Calculated properties

Li4CuH5 (R-3m) was studied in DFT (r2SCAN), where its electrons per atom (filled shells, Cu 3d) equals 9.8, its band centre from the valence band top (filled shells, Cu 3d) equals -2.57 eV, its electrons per atom (filled shells, H 1s) equals 1.5 and its band centre from the valence band top (filled shells, H 1s) equals -4.48 eV.
the barium cobalt tin oxide BaCo<sub>2</sub>Sn<sub>4</sub>O<sub>11</sub> (C2/c, monoclinic) was studied in r2SCAN+U, where its electrons per atom (filled shells, Ba 5p) equals 5.9, its band centre from the valence band top (filled shells, Ba 5p) equals -11.33 eV, its electrons per atom (filled shells, Co 3d) equals 7.2, its band centre from the valence band top (filled shells, Co 3d) equals -2.39 eV, its electrons per atom (filled shells, Sn 5s) equals 0.6 and its band centre from the valence band top (filled shells, Sn 5s) equals -7.18 eV.
LiSr2CuN2 (P42/mnm) was studied in DFT (r2SCAN), where its electrons per atom (filled shells, Cu 3d) equals 9.5, its band centre from the valence band top (filled shells, Cu 3d) equals -2.81 eV, its electrons per atom (filled shells, N 2p) equals 4.8 and its band centre from the valence band top (filled shells, N 2p) equals -1.99 eV.
Within DFT (r2SCAN), Pd<sub>2</sub>AgSn intermetallic (Fm-3m, cubic) is found to have an electrons per atom (filled shells, Sn 5p) of 2.8 and a band centre from the Fermi level (filled shells, Sn 5p) of -3.82 eV.
Within r2SCAN+rVV10, CsKPtBi<sub>2</sub> intermetallic (Pmma, orthorhombic) is found to have an electrons per atom (filled shells, Bi 6s) of 1.8, a band centre from the valence band top (filled shells, Bi 6s) of -10.63 eV, an electrons per atom (filled shells, Bi 6p) of 3.7 and a band centre from the valence band top (filled shells, Bi 6p) of -2.08 eV.
Ti<sub>2</sub>Nb<sub>3</sub>Zn<sub>3</sub> intermetallic (Pmmm, orthorhombic) was studied in DFT (r2SCAN), where its electrons per atom (filled shells, Ti 3d) equals 3.0, its band centre from the Fermi level (filled shells, Ti 3d) equals -1.47 eV, its electrons per atom (filled shells, Nb 4d) equals 4.7, its band centre from the Fermi level (filled shells, Nb 4d) equals -1.81 eV, its electrons per atom (filled shells, Zn 3d) equals 9.9 and its band centre from the Fermi level (filled shells, Zn 3d) equals -7.23 eV.
the lanthanum nickel iridium phosphide La<sub>2</sub>NiIr<sub>4</sub>P<sub>3</sub> (P-4m2, tetragonal) was studied in DFT (r2SCAN), where its electrons per atom (filled shells, Ir 5d) equals 7.9, its band centre from the Fermi level (filled shells, Ir 5d) equals -3.58 eV, its electrons per atom (filled shells, P 3p) equals 3.5 and its band centre from the Fermi level (filled shells, P 3p) equals -5.28 eV.
Within DFT (r2SCAN), Ca<sub>8</sub>RuAg<sub>2</sub> intermetallic (Cm, monoclinic) is found to have an electrons per atom (filled shells, Ru 4d) of 8.5, a band centre from the Fermi level (filled shells, Ru 4d) of -1.24 eV, an electrons per atom (filled shells, Ag 4d) of 9.9 and a band centre from the Fermi level (filled shells, Ag 4d) of -5.04 eV.
Li<sub>2</sub>AgGeF<sub>8</sub> (Cmmm, orthorhombic) was studied in DFT (r2SCAN), where its electrons per atom (filled shells, Ag 4d) equals 9.3, its band centre from the valence band top (filled shells, Ag 4d) equals -2.17 eV, its electrons per atom (filled shells, Ge 4s) equals 0.5, its band centre from the valence band top (filled shells, Ge 4s) equals -8.36 eV, its electrons per atom (filled shells, Ge 4p) equals 0.7 and its band centre from the valence band top (filled shells, Ge 4p) equals -5.66 eV.
Within DFT (r2SCAN), the zirconium tin oxide Zr<sub>5</sub>Sn<sub>3</sub>O (P6<sub>3</sub>/mcm, hexagonal) is found to have an electrons per atom (filled shells, Zr 4d) of 3.0, a band centre from the Fermi level (filled shells, Zr 4d) of -2.14 eV, an electrons per atom (filled shells, Sn 5s) of 1.3, a band centre from the Fermi level (filled shells, Sn 5s) of -8.14 eV, an electrons per atom (filled shells, Sn 5p) of 3.0 and a band centre from the Fermi level (filled shells, Sn 5p) of -2.92 eV.
triclinic C6H6AgN3O5 (P-1) was studied in r2SCAN+rVV10, where its electrons per atom (filled shells, N 2p) equals 2.9, its band centre from the valence band top (filled shells, N 2p) equals -6.85 eV, its electrons per atom (filled shells, H 1s) equals 0.5 and its band centre from the valence band top (filled shells, H 1s) equals -7.14 eV.
Within DFT (r2SCAN), Ca3Pd8Bi (R3m) is found to have an electrons per atom (filled shells, Pd 4d) of 9.5, a band centre from the Fermi level (filled shells, Pd 4d) of -2.74 eV, an electrons per atom (filled shells, Bi 6s) of 1.9, a band centre from the Fermi level (filled shells, Bi 6s) of -11.10 eV, an electrons per atom (filled shells, Bi 6p) of 3.4 and a band centre from the Fermi level (filled shells, Bi 6p) of -3.50 eV.
Within r2SCAN+U, tetragonal perovskite PbVO<sub>3</sub> is found to have an electrons per atom (filled shells, O 2p) of 4.9 and a band centre from the valence band top (filled shells, O 2p) of -3.93 eV.
Within r2SCAN+rVV10, Sr<sub>4</sub>BiSbO (Cmcm, orthorhombic) is found to have an electrons per atom (filled shells, Bi 6s) of 1.8, a band centre from the valence band top (filled shells, Bi 6s) of -9.72 eV, an electrons per atom (filled shells, Bi 6p) of 5.0, a band centre from the valence band top (filled shells, Bi 6p) of -1.14 eV, an electrons per atom (filled shells, Sb 5s) of 1.8 and a band centre from the valence band top (filled shells, Sb 5s) of -8.15 eV.
Within DFT (r2SCAN), CaGa<sub>5</sub> intermetallic (I4/mmm, tetragonal) is found to have an electrons per atom (filled shells, Ga 4s) of 1.1, a band centre from the Fermi level (filled shells, Ga 4s) of -6.92 eV, an electrons per atom (filled shells, Ga 4p) of 2.2 and a band centre from the Fermi level (filled shells, Ga 4p) of -3.78 eV.
Within DFT (r2SCAN), the platinum zinc germanide Pt<sub>5</sub>ZnGe (P4/mmm, tetragonal) is found to have an electrons per atom (filled shells, Pt 5d) of 9.1, a band centre from the Fermi level (filled shells, Pt 5d) of -3.09 eV, an electrons per atom (filled shells, Zn 3d) of 10, a band centre from the Fermi level (filled shells, Zn 3d) of -6.95 eV, an electrons per atom (filled shells, Ge 4s) of 1.4 and a band centre from the Fermi level (filled shells, Ge 4s) of -9.70 eV.
the potassium plutonium hafnium sulfide K<sub>4</sub>Pu<sub>3</sub>HfS<sub>8</sub> (R-3m, rhombohedral) was studied in r2SCAN+rVV10, where its electrons per atom (filled shells, K 3p) equals 6.0, its band centre from the Fermi level (filled shells, K 3p) equals -15.20 eV, its electrons per atom (filled shells, Pu 6d) equals 1.9, its electrons per atom (filled shells, Pu 5f) equals 5.4, its band centre from the Fermi level (filled shells, Pu 5f) equals -0.99 eV and its electrons per atom (filled shells, Hf 5d) equals 2.5.
Within r2SCAN+U, the cesium actinium plutonium oxide Cs<sub>3</sub>Ac<sub>3</sub>PuO<sub>8</sub> (R-3m, rhombohedral) is found to have an electrons per atom (filled shells, Cs 5p) of 5.9, a band centre from the valence band top (filled shells, Cs 5p) of -8.79 eV, an electrons per atom (filled shells, Ac 6d) of 1.1, a band centre from the valence band top (filled shells, Ac 6d) of -2.51 eV, an electrons per atom (filled shells, Ac 5f) of 0.4 and a band centre from the valence band top (filled shells, Ac 5f) of -1.95 eV.
Within r2SCAN+rVV10, Sr<sub>8</sub>Bi<sub>3</sub>AsI<sub>4</sub> (R-3m, rhombohedral) is found to have an electrons per atom (filled shells, As 4p) of 5.0, a band centre from the valence band top (filled shells, As 4p) of -1.11 eV, an electrons per atom (filled shells, I 5p) of 5.7 and a band centre from the valence band top (filled shells, I 5p) of -4.21 eV.
Sc<sub>4</sub>CBi<sub>2</sub> (I4/mmm, tetragonal) was studied in DFT (r2SCAN), where its electrons per atom (filled shells, Bi 6p) equals 4.0 and its band centre from the Fermi level (filled shells, Bi 6p) equals -3.33 eV.
Within r2SCAN+rVV10, NaPdH<sub>2</sub>F<sub>8</sub> (P-1, triclinic) is found to have an electrons per atom (filled shells, Pd 4d) of 7.3, a band centre from the valence band top (filled shells, Pd 4d) of -4.28 eV, an electrons per atom (filled shells, H 1s) of 0.2, a band centre from the valence band top (filled shells, H 1s) of -5.74 eV, an electrons per atom (filled shells, F 2p) of 5.5 and a band centre from the valence band top (filled shells, F 2p) of -2.35 eV.
KPbVBr6 (P-31c) was studied in r2SCAN+U+rVV10, where its electrons per atom (filled shells, K 3p) equals 6.0, its band centre from the valence band top (filled shells, K 3p) equals -12.47 eV, its electrons per atom (filled shells, Pb 6s) equals 2.0, its band centre from the valence band top (filled shells, Pb 6s) equals -6.56 eV, its electrons per atom (filled shells, Pb 6p) equals 1.4 and its electrons per atom (filled shells, V 3d) equals 3.4.
Within DFT (r2SCAN), the potassium barium americium oxide K<sub>3</sub>Ba<sub>2</sub>AmO<sub>6</sub> (C2/m, monoclinic) is found to have an electrons per atom (filled shells, K 3p) of 5.9, a band centre from the valence band top (filled shells, K 3p) of -13.40 eV, an electrons per atom (filled shells, Ba 5p) of 5.9, a band centre from the valence band top (filled shells, Ba 5p) of -11.39 eV, an electrons per atom (filled shells, Am 6d) of 1.5 and a band centre from the valence band top (filled shells, Am 6d) of -2.69 eV.
Ta<sub>2</sub>Nb<sub>2</sub>Rh intermetallic (I4/mmm, tetragonal) was studied in DFT (r2SCAN), where its electrons per atom (filled shells, Ta 5d) equals 3.8, its band centre from the Fermi level (filled shells, Ta 5d) equals -2.52 eV, its electrons per atom (filled shells, Nb 4d) equals 4.3, its band centre from the Fermi level (filled shells, Nb 4d) equals -1.93 eV, its electrons per atom (filled shells, Rh 4d) equals 8.2 and its band centre from the Fermi level (filled shells, Rh 4d) equals -3.52 eV.